Computed values

ideal, defect-free fcc Cu, smallest cell, too small to slip, elongated along the normal to (335) at 0 K without lateral cell relaxation or shear, tensile stress counted positive by r²SCAN → σnn(ε = 0%) 0.1 GPa, σnn(ε = 3%) 6.8 GPa, σnn(ε = 6%) 12.1 GPa, σnn(ε = 9%) 16.3 GPa, σnn(ε = 12%) 19.4 GPa, σnn(ε = 15%) 21.6 GPa